Compound	Symmetry	System	Method	Remark	Defect formation energy [eV]
tetragonal TiTe	I4₁md	neutral interstitial C (Cᵢ), 36-atom cell, Ti-rich	HSE06	doubtful: it includes the strain energy of another functional's geometry	1.93
monoclinic TaMo₃Se₇Te	Cm	neutral Mo vacancy (VMo) (next to 6 Se), 24-atom cell, from the pure elements	r²SCAN	doubtful: it includes the strain energy of another functional's geometry	4.07
trigonal Na₂ZrF₆	P3̄1m	neutral interstitial O (Oᵢ), 27-atom cell, from the pure elements	MACE-MPA-0 (machine-learned potential)	-	2.53
SrCa6Mg2	P4/mmm	neutral Ca vacancy (site 2 of 3), 36-atom cell, from the pure elements	HSE06	doubtful: it includes the strain energy of another functional's geometry	0.94
rhombohedral BaMnS₂O₈	R3̄	neutral O vacancy (VO) (4-fold site), 36-atom cell, from the pure elements	PBEsol	-	2.99
Sn2Ge6SeTe7	P1	neutral Sn interstitial, 32-atom cell, from the pure elements	PBEsol	-	1.93
trigonal TaNbC₂	P31m	neutral Nb self-interstitial (Nbᵢ), 36-atom cell, from the pure elements	r2SCAN+SOC	doubtful: it includes the strain energy of another functional's geometry	0.94
Fe3CoNi8	Cmmm	neutral Fe vacancy (next to 1 Co and 11 Ni), 24-atom cell, from the pure elements	PET-OMat-S (machine-learned potential)	-	1.81
ScPdZn4	F-43m	neutral Sc vacancy, 24-atom cell, from the pure elements	HSE06	doubtful: it includes the strain energy of another functional's geometry	0.75
orthorhombic LiCNS	Pnma	neutral S vacancy (VS), 32-atom cell, from the pure elements	r²SCAN	-	1.33
rhombohedral ZrTaC₂	R3̄m	neutral interstitial B (Bᵢ), 32-atom cell, from the pure elements	HSE06	doubtful: it includes the strain energy of another functional's geometry	3.10
monoclinic Cu₂NiSnO₄	P2/m	neutral O self-interstitial (Oᵢ), 32-atom cell, from the pure elements	HSE06	doubtful: it includes the strain energy of another functional's geometry	0.42
GeSiC	P1	neutral H interstitial, 48-atom cell, from the pure elements	HSE06	doubtful: it includes the strain energy of another functional's geometry	0.19
rhombohedral Y₃AlO₆	R3̄	neutral Y vacancy (VY), 40-atom cell, from the pure elements	PBEsol	-	13.31
tetragonal MgPt₂In	I4/mmm	neutral Mg vacancy (VMg), 32-atom cell, from the pure elements	OFR2	doubtful: it includes the strain energy of another functional's geometry	1.77
orthorhombic VCu₅Al₂	Pmmm	neutral Al-on-Cu antisite (Al_Cu) (next to 4 Al, 2 Cu and 2 V), 32-atom cell, from the pure elements	r2SCAN+rVV10	doubtful: it includes the strain energy of another functional's geometry	0.19
tetragonal CeMo₂CSi₂	P4/mmm	neutral Ce vacancy (VCe), 24-atom cell, from the pure elements	PET-OMat-S (machine-learned potential)	-	4.40
tetragonal FeRhNi₆	P4/mmm	neutral Fe vacancy (VFe), 32-atom cell, from the pure elements	SevenNet-0 (machine-learned potential)	-	1.64
Hf2NiAl3	P63/mmc	neutral Al-on-Ni antisite, 36-atom cell, from the pure elements	PBEsol	-	0.45
tetragonal Sr₂Rh₂GeSi	P4mm	neutral Si self-interstitial (Siᵢ), 24-atom cell, from the pure elements	rev-vdW-DF2	doubtful: it includes the strain energy of another functional's geometry	-0.24
monoclinic MgPb₃S₄	C2/m	neutral Pb vacancy (VPb) (site 3 of 3), 48-atom cell, from the pure elements	PET-OMat-S (machine-learned potential)	-	1.49
Na3PoF	Pm-3m	neutral F vacancy, 40-atom cell, from the pure elements	optB86b-vdW	doubtful: it includes the strain energy of another functional's geometry	6.17
ullmannite-type IrBiTe	-	neutral Ir vacancy (VIr), 48-atom cell, from the pure elements	PET-OMat-S (machine-learned potential)	-	1.38
tetragonal SrPtGa₆	P4/mmm	neutral Pt vacancy (VPt), 32-atom cell, from the pure elements	r²SCAN	-	2.93
monoclinic RbKSe₅	Cm	neutral interstitial H (Hᵢ), 28-atom cell, from the pure elements	vdW-DF-cx	doubtful: it includes the strain energy of another functional's geometry	0.65
orthorhombic Mo₂VReTe₈	Imm2	neutral Te vacancy (Vac_Te) (site 2 of 4), 24-atom cell, from the pure elements	r2SCAN+rVV10	doubtful: the cell, or its vacuum, may be too small for this result	1.96
rhombohedral TiBiAl₂O₆	R3	neutral O vacancy (VO) (site 2 of 2), 40-atom cell, from the pure elements	PBEsol	-	5.34
orthorhombic MgHgS₂	Pmc2₁	neutral S vacancy (VS) (site 2 of 2), 32-atom cell, from the pure elements	MACE-MPA-0 (machine-learned potential)	-	2.21
tetragonal Pd₅CdP	P4/mmm	neutral interstitial N (Nᵢ), 28-atom cell, from the pure elements	LAK	doubtful: it includes the strain energy of another functional's geometry	3.00
cubic BaIrP	P2₁3	neutral interstitial Xe (Xeᵢ), 48-atom cell, from the pure elements	r²SCAN	-	7.88
triclinic HgZnTe₂	P1	neutral Zn self-interstitial (Znᵢ), 24-atom cell, from the pure elements	r2SCAN+SOC	doubtful: it includes the strain energy of another functional's geometry	0.70
La3CoAl3Sn2	P31m	neutral La vacancy, 27-atom cell, from the pure elements	r²SCAN	-	3.42